Calculated properties

- O4TiV in I-4m2, #119, biaxial ε∥ = +1.2%, (001) plane: PET-OMat-S (machine-learned potential) volume per atom 11.7 Å3/atom
- HfSSe in P3m1, #156, -3.6% (0001) biaxial strain, out-of-plane dimension fixed: rev-vdW-DF2 lowest ω_opt(Γ) (< 0 if imaginary) 103.8 cm⁻¹